First-principles data

Calculations on the reaction SiH3CH3* → CH3* + SiH3* on Ru/Si-terminated CsCl-type RuSi(110) precovered with 8.2 CH3 per nm² (0.97 nm² surface supercell) with RPBE//rev-vdW-DF2 (remark: the surface itself rearranges; the layer rearranges into a higher form than its reference, and a lower one may exist; the saddle has no imaginary mode on a rigid slab; the saddle is mainly another motion than the bond's breaking; the reactant is unbound in this method, so this means little) yield a forward barrier Ea,fwd, referenced to the adsorbed reactant of 2.55 eV.